First-principles data

With r2SCAN, we obtain for a Ga atom (bonded to 6 O at 1.95 to 2.09 Å) in Ga2O3 (amorphous) (sample 8, generated by quenching, no defect introduced) (remark: such values missed their lab check; a learned potential made the glass) a nuclear quadrupole coupling constant C_Q of ⁷¹Ga of -7.2 MHz and a quadrupolar asymmetry parameter ηQ of 0.87.

Calculations on one impact of a neutral 25 eV Ar atom on Si(100)-(2×1):Br with one Br per dimer Si atom (θi = 0°, aim point 0.1 Å off the centre of the largest gap between the top atoms, impact parameters 1.90 Å to Si (1.2 Å below the top) and 0.15 Å to Si (2.5 Å below the top), T = 0 K, depth zero at the host's topmost atom and positive inward) with r2SCAN molecular dynamics (remark: one trajectory, not a mean) yield a potential energy change at 1.2 fs of -0.04 eV, a potential energy change at 7.1 fs of 0.01 eV, a potential energy change at 13 fs of 0.35 eV, a potential energy change at 19 fs of 1.27 eV, a potential energy change at 25.1 fs of 2.33 eV and a potential energy change at 31.4 fs of 2.32 eV.

Calculations on an interstitial Ag atom in phosphosilicate glass with P/Si ratio 1/8 (charge state 0, averaged over cells) with r2SCAN (remark: the glass is a bond-switching model) yield an Ag Bader charge, initial configuration of migration of 0.12 e, a total magnetic moment in the initial state of migration of 1 Bohr magnetons, a first-neighbor distance of Ag at the starting point of the migration path of 2.89 Å and an elastic strain energy of the glass network at the start of migration of 0.01 eV.

Calculations on a Ga dangling bond (backed by two As and one O) with Si in place of the Ga near the interface of Al2O3 on Ga-terminated GaAs(001) (0.5 Å inside GaAs from interface 2, where its bottom cation-terminated (001) surface meets Al2O3) with HISS (remark: one site in one model; the same calculation in HSE06 missed its lab check) yield a +1/0 trap level above the GaAs valence band edge of 0.51 eV.

With DD-PBE0 on HSE06 geometries, we obtain for a F substitutional on O next to a F substitutional on O in monoclinic O2Zr (charge +1, spin 1/2, on the O site with 3 Zr at a mean 2.09 Å and the O site with 3 Zr at a mean 2.09 Å, about C1 symmetry, nucleus: Zr with 7 O at 2.05 to 2.25 Å, 3.34 Å from the atom with the most spin) (remark: not checked against measurements) a ⁹¹Zr nuclear quadrupole coupling constant (NQCC) of -29.0 MHz.

With optB86b-vdW on r2SCAN geometries, we obtain for Sb migration by the vacancy mechanism in OsAl in Pm-3m (on Os's site, paired with a vacancy of Os) (remark: not checked against measurements) an Eb(solute–vacancy), with Eb > 0 for attraction of 0.28 eV.

With r2SCAN, we obtain for C substituting for Si at the metastable form of the coincidence interface of Si-terminated NiSi2(111) with N-terminated TiN(111) (preferred site, area per solute 0.88 nm², surface cell ratio 7:12, relative rotation 10.9°, residual TiN strain -2.8% / -2.8%) (remark: an idealized interface, with no sites tried inside the TiN; the clean interface may be only metastable) a solute-to-nearest-N distance for the C solute of 1.25 Å, a Bader partial charge of the C impurity atom of 0.47 e and a volume of the Voronoi polyhedron around the C solute of 9.9 Å3.

Calculations on the 180° domain wall on (010) in polar orthorhombic (Pca21) Hf0.929Si0.071O2 (with the tetragonal pattern reversed and the polar layers in register, which is locally Pbca, one random arrangement of 168 sites) with r2SCAN on r2SCAN+rVV10 geometries (remark: not checked against measurements) yield a γDW of 29 mJ/m².

Calculations on the reaction Al(CH3)2* + RuCl2(CO)3* → Al(CH3)2Cl* + RuCl(CO)3* on Al/Ru-terminated RuAl(110) with rev-vdW-DF2 (remark: this method missed its lab check; the saddle is only one stage's, and another may be higher; the barrier may be too low, as DFT didn't follow the whole path; the barrier may be far too high, as the path may not begin at the reactant's lowest pose; DFT didn't follow the whole path) yield an activation energy relative to the separately adsorbed reactants of 2.42 eV.

Calculations on a kink in the close-packed type-B ledge, whose riser is a triangular microfacet, on the (111) surface of Ni in Fm-3m, cubic (derived from the unreconstructed high-index (9 11 5) face with one kink every 6.1 Å and 7.1 Å wide terraces) with PBEsol (remark: the same calculation in r2SCAN+rVV10 missed its lab check) yield a formation energy per kink of 228 meV, an estimated mean separation of thermally excited kinks (25 °C, independent-kink approximation) of 880 nm, an estimated mean separation of thermally excited kinks (200 °C, independent-kink approximation) of 33 nm and an estimated mean separation of thermally excited kinks (400 °C, independent-kink approximation) of 6.5 nm.

Calculations on TaAl3 intermetallic in I4/mmm, tetragonal (D0₂₂, compression along [001] with every stress except the axial one relaxed) with r2SCAN yield a minimum Christoffel stiffness over all directions and polarizations (12% strain in compression) of 58.5 GPa.

With HSE06 on r2SCAN geometries, we obtain for an O atom (bonded to 2 In and 3 Zn; to 2 In and 4 Zn without the defect; 2.41 Å from the defect) at an O vacancy (charge +2; the missing O was bonded to 2 In and 2 Zn; nearest metals Zn at 2.1 Å, In at 2.2 Å, In at 2.3 Å, Zn at 2.4 Å and Zn at 3.2 Å) in amorphous multicomponent oxide with In, Ga and Zn cations in a mole ratio of 5:1:6 (remark: such values missed their lab check; a learned potential made the glass) a C_Q (e²qQ/h) of ¹⁷O of -3.06 MHz.

With r2SCAN+rVV10, we obtain for the etch step (*O)SiF3 + NF3(g) → *ONF2 + SiF4(g) (NF3 breaking the last Si-O back bond; once the site has reacted with 2 HF) on a-SiO2 with 4.1 F atoms/nm² (Si center with bond distances of 1.56, 1.57 and 1.57 Å to F and 1.60 Å to O before reaction, 1.60 Å bond cleaved, 1.45 nm² simulation cell) (remark: one patch of a glass that a learned potential made; one site of one small amorphous model; the surface is metastable, as it has a lower form) a vibrational zero-point correction to ΔE_ads of the unreacted molecule of 0.03 eV and a ZPE correction to the reaction energy (separated reactants → separated products) of 0.00 eV.

Calculations on a Si atom (bonded to 3 C at 1.85 to 1.88 Å and 1 P at 2.18 Å; bonded to the added P; 1.4 Å into the 4H-SiC from the interface at the C face (000-1) of 4H-SiC) at a C dangling bond (backed by three Si) with P in place of the C (charge 0; 0.3 Å into the 4H-SiC from the interface at the C face (000-1) of 4H-SiC) in a stack of SiO2 on the basal planes of 4H-SiC with HSE06 ΔSCF (remark: atoms' shifts narrowly missed their lab check; one small model of the interface; the frozen core made Si's shifts 12% too large in test molecules) yield a ΔEB(Si 2p) relative to the same atom in the defect-free system of -0.11 eV.

Calculations on an O atom (bonded to 4 Zn; 2.93 Å from the defect) at an O vacancy holding two H (charge +2; as one H on metal and a hydroxyl; the missing O was bonded to 2 In and 2 Zn; nearest metals Zn at 1.9 Å, In at 2.4 Å, Zn at 2.7 Å, In at 2.7 Å and Zn at 3.1 Å) in In-Zn-O in the amorphous phase (In:Zn at. ratio 1:2) with HSE06 on r2SCAN geometries (remark: such values missed their lab check; a learned potential made the glass) yield a C_Q (e²qQ/h) of ¹⁷O of -3.71 MHz.

With RPBE//rev-vdW-DF2, we obtain for the surface reaction (CH3)3CNH2_ads → CH3C(CH2)(CH3)NH2_ads + H_ads on Ru(0001) with 5.9 × 10¹⁴ cm⁻² of preadsorbed CH3 (periodic surface cell of 1.02 square nanometres) (remark: the reactant is unbound in this method, so this means little) a forward activation barrier from the adsorbed reactant of 1.01 eV.

Calculations on the gas-phase protolysis SiF4 + CH3CH(CH3)OH → SiF3OCH(CH3)2 + HF with transition-state theory with Eckart tunneling on CCSD(T)//ωB97X-D3(BJ) (remark: the same calculation in ωB97M-V missed its lab check on rates) yield a decadic logarithm of the reaction rate constant in cm³ per molecule per second at 100 °C in the high-pressure limit of -26.1, a decadic logarithm of the reaction rate constant in cm³ per molecule per second at 200 °C in the high-pressure limit of -23.7, a decadic logarithm of the reaction rate constant in cm³ per molecule per second at 300 °C in the high-pressure limit of -22.1 and a decadic logarithm of the reaction rate constant in cm³ per molecule per second at 400 °C in the high-pressure limit of -21.0.

With optB88-vdW//rev-vdW-DF2, we obtain for the dissociation of adsorbed AlCl2 into adsorbed AlCl and Cl on Al/Co-terminated CoAl(110) with 5.5 preadsorbed P atoms per nm² (periodic surface cell of 0.91 square nanometres) (remark: the same calculation in rev-vdW-DF2 missed its lab check on clean surfaces' barriers; the saddle has no imaginary mode on a rigid slab; the surface itself rearranges) an ETS − E(separately adsorbed products) of 0.16 eV and a ΔETS relative to the clean surface (gas-phase reference for both) of 0.81 eV.

Calculations on adsorbed MoCl4 on Mo(110) with preadsorbed NH at 10.7 per nm² (periodic surface cell of 1.12 square nanometres) with RPBE//rev-vdW-DF2 (remark: the same calculation in rev-vdW-DF2 missed its lab check on clean surfaces; an adsorbed state may be short-lived) yield an adsorption energy E_ads (negative = bound) of -0.79 eV.

With DD-PBE0 on HSE06 geometries, we obtain for Sn on Hf's site next to Sn on Hf's site in monoclinic HfO2 in P21/c (charge -1, spin 1/2, about C1 symmetry, nucleus: Sn with 6 O at 2.06 to 2.43 Å, part of the defect and with the most spin) (remark: this charge is never the stable one; the isotropic part lacks core polarization) a Fermi contact term of the ¹¹⁹Sn hyperfine interaction of -24697 MHz and an anisotropic part (A∥ − a)/2 of the ¹¹⁹Sn hyperfine interaction of -76.6 MHz.

With DD-PBE0 on HSE06 geometries, we obtain for Y on La's site next to Y on La's site in hexagonal La2O3 in P-3m1 (charge -1, spin 1/2, about C1 symmetry, nucleus: Y with 7 O at 2.22 to 2.95 Å, part of the defect, 5.26 Å from the atom with the most spin) (remark: the defect's images may have set the spin's place) a spin-up minus spin-down electron count in the atom's Voronoi cell of 0.044 electrons.

Calculations on a Pd substitutional on Al in aluminum nitride AlN (net magnetization 1 μB (q = -2), 0 μB (q = -3)) with HISS (remark: the carrier changes its orbital on the way; such barriers missed their lab check, and real ones can be far lower) yield a classical barrier for electron capture at charge state -2 (configuration-coordinate diagram) of 0.16 eV and an activation barrier for capture of an electron at charge -2, Marcus model of 0.09 eV.

Calculations on the gas-phase ion-pair formation e⁻ + ReO(NMe2) → ReO⁻ + NMe2⁺ (rearranged) + e⁻ with ωB97M-V//ωB97X-D3(BJ) (remark: not checked against measurements) yield a thermodynamic threshold energy at 0 K of 8.02 eV.

Calculations on a Bi substitutional on Al in Al4AsSb3 in P-43m, cubic (chemically ordered alloy) with r2SCAN+rVV10 with HSE06 band edges yield a lowest stable charge state of 0.00 e.

With DD-RSH-CAM, we obtain for a Pt substitutional on B in Al7BN8 in Cm, monoclinic (chemically ordered alloy) a lowest stable charge state of -3 e.

With rev-vdW-DF2, we obtain for the reaction Sc(CH3NCH2)(N(CH3)2)* → Sc(N(CH3)2)* + CH3NCH2* on Sc/Si-terminated ScSi(010) (axes c < a < b) a Sc–N distance in the transition state, breaking bond of 3.92 Å, a ν_imag of the transition state (magnitude, slab frozen) of 149 cm^-1, a q_Bader(ads) at the TS of -0.97 e and a ZPE(TS) − ZPE(reactant state) of -0.02 eV.

Calculations on Be diffusing by the vacancy mechanism in titanium aluminum nitride TiAlN2 in I41/amd, tetragonal (ordered alloy, substitutional on the N site, paired with a N vacancy) with r2SCAN (remark: this method missed its lab check) yield an activation energy for diffusion with a frozen-in vacancy concentration of 1.79 eV.

With rev-vdW-DF2//r2SCAN+rVV10, we obtain for the reaction AlCH3(g) + H* → AlH(CH3)* (insertion in a surface bond) at a surface N atom on GaN(000-1) surface with hydrogen adatoms (fractional H surface coverage 0.75, slab supercell with 1.05 nm² surface area per side) (remark: not checked against measurements) an energy barrier measured from the adsorbed state of 0.85 eV, a transition state energy with respect to the isolated reactants of -0.71 eV and an activation energy of the reverse reaction of 1.95 eV.

Calculations on interstitial Cl in nickel silicide Ni2Si in Pnma, orthorhombic (at 1 bar Cl2, assuming no compound formation) with r2SCAN+rVV10 on rescaled r2SCAN geometries (remark: not checked against measurements; the small cell strains the interstitial, raising its energy) yield a log10 of the chlorine solubility (atoms per host atom) at 100 °C of -85.6, a log10 of the chlorine solubility (atoms per host atom) at 400 °C of -49.7 and a log10 of the chlorine solubility (atoms per host atom) at 800 °C of -33.0.

Calculations on a Zn atom (bonded to 4 O; to 5 O without the defect; 3.76 Å from the defect) at interstitial H (charge -1; as H on metal; nearest metals Zn at 1.6 Å, Zn at 1.7 Å, Zn at 2.8 Å, Zn at 2.8 Å and Ga at 3.0 Å) in amorphous multicomponent oxide with In, Ga and Zn cations in a mole ratio of 2:1:3 with r2SCAN (remark: such values missed their lab check; a learned potential made the glass; usually not the lowest form at this charge) yield an electric quadrupole interaction constant C_Q(⁶⁷Zn) of -32.9 MHz and a quadrupolar asymmetry parameter ηQ of 0.71.

Calculations on the band of the antisymmetric Al-O stretch of O bonded to three Al (mixed with the Al-O stretch of O bonded to Al and Mo; the higher in wavenumber of 2 such; one mode per cell) at the reacting site after the step MoO2Cl2 → MoOCl2* + O* on adsorbate-free Al(111) (slab model with a cell area of 1.1 nm²) with r2SCAN+rVV10 (remark: the product may have lower forms) yield a mean bond length ⟨r⟩ of the stretching bonds of 1.829 Å, a longitudinal Cartesian force constant between the bonded atoms of 9.7 eV/Å² and a share of the assigned vibration in the band of 55 %.

Calculations on the gas-phase ligand exchange Ir(EtCp)(CO)2 + AlH3 → IrH(CO)2 + AlH2(EtCp) with ωB97M-V//ωB97X-D3(BJ) yield an Eckart tunneling coefficient of the highest-lying transition state at 100 °C of 1, an Eckart tunneling coefficient of the highest-lying transition state at 200 °C of 1, an Eckart tunneling coefficient of the highest-lying transition state at 300 °C of 1 and an Eckart tunneling coefficient of the highest-lying transition state at 400 °C of 1.